DFT results

InGeSi [P-3m1, No. 164] / r2SCAN / mass density: 5.06 g/cm³ / atomisation energy per atom: 3.63 eV/atom
wurtzite zinc monoxide [P63mc, No. 186] / r2SCAN / mass density: 5.72 g/cm³ / atomisation energy per atom: 3.79 eV/atom [expt.: density 5.6 g/cm³ (zincite, synthetic), cohesive energy 174 kcal/mol (four-coordinate structure)]
Mg2Zn2SiN4 [P-1] / r²SCAN+rVV10 / mass density: 4.38 g/cm³ / decomposition energy (negative if stable): 17 meV/atom / atomisation energy per atom: 4.28 eV/atom
Fe2Ga3 [P-3m1] / r2SCAN / mass density: 7.24 g/cm³ / atomisation energy per atom: 3.67 eV/atom / DOS at the Fermi level: 0.304 per eV per atom
GaCrGeS5 [P1] / r²SCAN+rVV10 / mass density: 3.55 g/cm³ / decomposition energy (negative if stable): 22 meV/atom / atomisation energy per atom: 4.00 eV/atom
Y3S5 [P21, No. 4] / r²SCAN+rVV10 / mass density: 4.20 g/cm³ / decomposition energy (negative if stable): 23 meV/atom / atomisation energy per atom: 5.81 eV/atom
LaPtNbO6 [Pc] / r2SCAN / mass density: 7.49 g/cm³ / decomposition energy (negative if stable): 55 meV/atom / atomisation energy per atom: 6.11 eV/atom
FeO [Ama2] / r²SCAN+U / mass density: 5.04 g/cm³ / decomposition energy (negative if stable): 45 meV/atom [expt.: FeO (Fm-3m): density 5.75 g/cm³]